Simulation summary

Task: estimate the PBEsol result for Co2Ni2Pt3 [No. 107] (+2.4% axial strain along [110] at fixed cross-section).
Answer: calculated VBM–CBM gap 0.00 eV

Task: estimate the r²SCAN+D3(BJ) result for C29H23OP [No. 9] (under an applied pressure of 2 GPa) (remark: doubtful: the cell isn't fully relaxed).
Answer: calculated VBM–CBM gap 3.66 eV

Task: estimate the r²SCAN result for Cu14MnSn [No. 123].
Answer: calculated VBM–CBM gap 0.00 eV

Task: estimate the HSE12s result for ordered Sb2S0.5Se2.5 [No. 12] (-3.6% isotropic strain within the (001) plane).
Answer: calculated VBM–CBM gap 0.00 eV

Q: What does HSE06+D3(BJ) give for Pt3Se6Te2Zr [No. 156]?
A: The calculated VBM–CBM gap is 0.00 eV.

Task: estimate the HSE06 result for PtTi [No. 166].
Answer: calculated VBM–CBM gap 0.00 eV

Q: What does HSEsol give for ordered Sn0.125Ge0.125Si0.75 [No. 5] (ordered C2 structure)?
A: The calculated VBM–CBM gap is 0.96 eV.

Experiment gives GeBi2Te4 (R-3m) a band gap of 0.18 eV.
Q: What does HSE06 give for GeBi2Te4 [R-3m] (R-3m order with 40% unlike pairs)?
A: The calculated VBM–CBM gap is 1.03 eV.

Q: What does SG4 give for Co2CuNiSn4 [No. 12]?
A: The calculated VBM–CBM gap is 0.00 eV.

Q: What does PBEsol give for Nb2Ti3V4 [No. 164]?
A: The calculated VBM–CBM gap is 0.00 eV.

Task: estimate the LDA result for As2B7InP6 [No. 156].
Answer: calculated VBM–CBM gap 0.00 eV

Task: estimate the r²SCAN result for Al2C3Mo5 [No. 166] (in the unit cell of Cr5Al2C3).
Answer: calculated VBM–CBM gap 0.00 eV